Simulation summary

At the DFT-LDA level, the rhombohedral ordered Ga0.5Al0.5Sb (11-20) surface (space group R3m, No. 160) (8.7 Å film) shows a computed bandgap energy of 0.65 eV.

According to r²SCAN, the rock-salt ThN (001) surface (space group Fm-3m, No. 225) (10.2 Å film) has an E_surf of 1.22 J/m2.

According to GGA-PBEsol, the neutral O interstitial (O(i)) in Ti2GaC MAX phase (space group P6_3/mmc, No. 194) (32-atom cell) has a greatest distance moved by any host atom of 0.463 Å.

At the r2SCAN+D4 level, GaAlAs2 (space group P3m1) shows a mean atomic volume of 22.6 Å3/atom.

At the MACE-MPA-0 (machine-learned potential) level, Ge substituting for Bi (site 2 of 2) in PbBi2SnO6 (space group R3) (1 in 8) shows a substitutional energy of -1.43 eV.

According to PBE+SOC, A15 V3Si (space group Pm-3n) (remark: doubtful) has an electronic density of states near the Fermi level (within about 0.4 eV) of 1.173 states/eV per atom.

According to PET-OMAD-S (machine-learned potential), monoclinic ordered BaI0.25Cl1.75 (space group Pm, No. 6) has a bulk modulus B_0 of 33 GPa.

At the GGA-PBE level, the rock-salt ZrN (001) surface (6.9 Å film) shows an E_surf of 1.36 J/m2.

At the PET-OMat-S (machine-learned potential) level, the orthorhombic TiMnZnPb (110) surface (space group Pmm2, No. 25) (9.4 Å film) shows an E_surf of 0.59 J/m2.

At the GGA-PBEsol level, rhombohedral Ti5AlSiC3 (space group R3m, No. 160) shows a unit-cell edge length a of 3.041 Å and a lattice constant c of 46.82 Å.

According to GGA-PBE, a neutral missing Ga atom (VGa) (12-fold site) in tetragonal YCoGa5 (space group P4/mmm, No. 123) (28-atom cell) has an electronic density of states near the Fermi level (within about 0.4 eV) of 0.393 states/eV per atom.

According to DFT-LDA, Zr2Nb3Si2N3 (space group Cm) (remark: doubtful: it includes the strain energy of another functional's geometry) has a ΔH_f of -1.30 eV per atom.

According to DFT-LDA, a thin film exposing the (110) face of CdSe (about 8 Å thick, with Te for the outermost Se) has a WF of 4.97 eV.

According to HSE06@PBE, trigonal ordered Mg0.5Zn0.5Se (space group P3m1, No. 156) has a computed bandgap energy of 2.64 eV.

According to PBE+D3(BJ), a sheet of AlVTe4 (space group P2/m) (1 layer) has a cleavage energy E_cl of 0.53 J/m2.

At the r²SCAN level, a neutral missing As atom (VAs) (site 1 of 4) in monoclinic Ga2NAs (space group Cm, No. 8) (32-atom cell) (remark: doubtful) shows an electronic density of states near the Fermi level (within about 0.4 eV) of 0.108 states/eV per atom.

At the GGA-PBEsol level, the NaCl-type CeS (110) surface (7.9 Å film) shows a mean NN distance of 2.750 Å, a slab thickness d between the centres of the outermost atoms of 6.067 Å and a minimum nearest-neighbour distance of 2.696 Å.

According to GGA-PBEsol, the CuPt-ordered In0.5Ga0.5P (11-20) surface (7.9 Å film) has an E_surf of 0.72 J/m2.

According to SevenNet-l3i5 (machine-learned potential), HfZrGeSiO8 (space group I-4) has a Hill-averaged shear modulus G_H of 84.90 GPa, a Hill-averaged Young's modulus of 225.5 GPa, a single-crystal elastic constant C11 of 371.8 GPa, a single-crystal elastic constant C12 of 182.6 GPa, a single-crystal elastic constant C13 of 144.1 GPa and a single-crystal elastic constant C33 of 302.8 GPa.

According to GGA-PBEsol, the WC-type VC (11-20) surface (7.0 Å film) has a WF of 3.83 eV. Measurements on VC (Fm-3m) find a work function of 3.85 eV (298 K).

At the GGA-PBEsol level, a 2D sheet of trigonal ZrAsBr (space group P3m1, No. 156) (2 layers) (remark: doubtful) shows an E_vac − E_VBM of 6.05 eV.

According to PET-OMat-S (machine-learned potential), the trigonal InGaAlAs3 (11-20) surface (space group P3m1, No. 156) (10.3 Å film) has an E_surf of 0.52 J/m2.

According to SevenNet-0 (machine-learned potential), the orthorhombic TaNb2C3 (001) surface (space group Immm, No. 71) (4.8 Å film) has an E_surf of 2.81 J/m2.

At the rev-vdW-DF2 level, a sheet of VCrO2Cl2 (space group Pmm2) (1 layer) shows a highest spin moment of any atom of 2.880 Bohr magnetons.